Rb2MnF5 [P4/mmm] by r²SCAN+U (remark: without LO-TO splitting) -> top zone-centre optical mode 563 cm-1
CaFe3O5 [Cmcm], at 600 K by r²SCAN+U -> ω at 50% κph accumulation (100 nm grains) 100 cm-1, ω at 90% κph accumulation (100 nm grains) 320 cm-1
La8O8Te3Se [P4/mmm] by DFT (r2SCAN) (remark: without LO-TO splitting) -> top zone-centre optical mode 529 cm-1
Sr2CaUO6 [P21/c] by DFT (r2SCAN) -> centre of the most intense infrared absorption band 505 cm-1, integrated intensity of the strongest infrared absorption band 1433 km/mol, combined IR intensity of all vibrational modes 7651 km/mol, maximum polar LO phonon wavenumber 668 cm-1
okayamalite (Ca2SiB2O7) by DFT (r2SCAN) -> static dielectric constant 9
Tl2PbHfS4 [C2/c] by hybrid DFT (HSE06) -> electronic dielectric constant 8.60, optical refractive index 2.93, birefringence magnitude 0.086, reflectance in the transparent region below the gap 0.241, high-frequency polarizability α∞ 34.6 Å³ per formula unit
paraelectric LiNbO3 [R-3c], holes by HSE06 + SOC -> Seebeck coefficient at 600 K and a carrier concentration of 1e+18 cm⁻³ 835 uV/K, Seebeck coefficient at 600 K and a carrier concentration of 1e+19 cm⁻³ 637 uV/K, Seebeck coefficient at 600 K and a carrier concentration of 1e+20 cm⁻³ 439 uV/K, Seebeck coefficient at 600 K and a carrier concentration of 1e+21 cm⁻³ 248 uV/K
Sr3Lu4O9 [R32] by DFT (r2SCAN) -> E above hull 68 meV atom⁻¹, atomization energy per atom 6.50 eV atom⁻¹, D_calc 7.50 g cm⁻³
brenkite (Ca2(CO3)F2) by DFT (r2SCAN) -> isochoric specific heat capacity (298 K) 0.813 J/g·K
Mg2ZnS3 [Cc] by DFT (r2SCAN) -> maximum polar LO phonon wavenumber 418 cm-1
Ca2InN [Cmcm] by DFT (r2SCAN) -> bulk resistivity at room temperature 100 μΩ·cm
BaCe2O4 [Pnma], at 300 K by r²SCAN+U -> median velocity of phonons carrying heat along the best-conducting direction 1.7 km s⁻¹, median τ of heat-carrying phonons along the κ_max direction 3.9 ps
Sn4S5 [I4/m] by r²SCAN+rVV10 -> average frequency weighted by the Sn partial VDOS 92 cm-1, average frequency weighted by the S partial VDOS 158 cm-1
CoTi4(PO4)6 [R-3], at 600 K by r²SCAN+U -> median heat-carrier MFP 4.1 nm, median phonon group velocity (heat-carrying modes) 3.1 km s⁻¹, median lifetime of heat-carrying phonons 1.2 ps
CsVS2 [C2/c] by r²SCAN+rVV10 -> dNN(V–S) 2.23 Å, dNN(Cs–S) 3.57 Å
Te2SeO7 [Pmn21], at 300 K by r²SCAN+rVV10 -> lattice contribution to the thermal conductivity along a within one grain of size 100 nm 1.1 W m-1 K-1, κL along b in a single 100 nm grain 1.1 W m-1 K-1, single-grain lattice thermal conductivity κl (c axis, 100 nm grain) 1.9 W m-1 K-1
B2 NiGa by DFT (r2SCAN) -> maximum phonon wavenumber 248 cm-1, average phonon frequency ⟨ω⟩ 158 cm-1, TD derived from the average phonon frequency 303 K, width of the largest phonon bandgap 0 cm-1, zero-point energy correction 29.4 meV atom⁻¹, isochoric specific heat capacity (298 K) 0.368 J/g·K
SrNi2Sn2O7 [I4/mmm] by hybrid DFT (HSE06) -> electronic dielectric constant 4.05, optical refractive index 2.01, birefringence magnitude 0.013, reflectance in the transparent region below the gap 0.113, high-frequency polarizability α∞ 17.2 Å³ per formula unit
CuCrSnS4 [Imma], at 300 K by DFT (r2SCAN) -> median heat-carrier MFP 190 nm, median phonon group velocity (heat-carrying modes) 2.9 km s⁻¹, median lifetime of heat-carrying phonons 50 ps
orthorhombic OsF6 by r²SCAN+rVV10 (remark: without LO-TO splitting) -> top zone-centre optical mode 746 cm-1
RbLuS2 [R-3m], electrons by HSE06 + SOC -> Seebeck coefficient at 900 K and a carrier concentration of 1e+18 cm⁻³ -666 uV/K, Seebeck coefficient at 900 K and a carrier concentration of 1e+19 cm⁻³ -468 uV/K, Seebeck coefficient at 900 K and a carrier concentration of 1e+20 cm⁻³ -273 uV/K, Seebeck coefficient at 900 K and a carrier concentration of 1e+21 cm⁻³ -108 uV/K
Sr3Ta2O8 [R-3m], electrons by r²SCAN + SOC -> maximum PF/τ at 300 K 2.8 ×10¹⁰ W/(m K² s), maximum PF/τ at 600 K 7.7 ×10¹⁰ W/(m K² s), maximum PF/τ at 900 K 14 ×10¹⁰ W/(m K² s)
CuBSeS [Cc], holes by HSE06 + SOC -> maximum PF/τ at 300 K 5.9 ×10¹⁰ W/(m K² s), maximum PF/τ at 600 K 24 ×10¹⁰ W/(m K² s), maximum PF/τ at 900 K 44 ×10¹⁰ W/(m K² s)
ScAlCO [R-3m], at 300 K by DFT (r2SCAN) -> a-axis lattice thermal conductivity 17 W m-1 K-1, κL along b 17 W m-1 K-1, c-axis lattice thermal conductivity 17 W m-1 K-1